First-principles data

Within rev-vdW-DF2, SiH3SiH2(ads) on I-precovered Mo(321) with an I areal density of 6.3 × 10^14 cm⁻² (lateral cell area: 1.11 nm²) (remark: the layer rearranges into a higher form than its reference, and a lower one may exist; an adsorbate has partly split) is found to have a net Bader charge on the adsorbate of -0.60 e, a work function change on adsorption of -0.04 eV and a highest harmonic wavenumber of the adsorbate of 2103 cm-1.